DFT results

HBr-treated bixbyite In2O3(111) (bare before treatment, 6.8 HBr/nm² adsorbed), 1.78 nm^2 surface supercell
functional: r2SCAN+rVV10
remark: a rebuilt layer, which a real surface needn't reach; from a provisional projection
mean Br-In ICOHP (added Br bonded to 1 In): -5.13 eV
mean Br-In bond order ICOBI (added Br bonded to 1 In): 0.81

InP(110) slab with 0.7 HBr per nm² adsorbed on its originally bare surface, 1.47 nm^2 surface supercell
functional: r2SCAN+rVV10
remark: from a provisional projection
mean Br-In ICOHP (added Br bonded to 1 In): -5.11 eV
mean Br-In bond order ICOBI (added Br bonded to 1 In): 0.84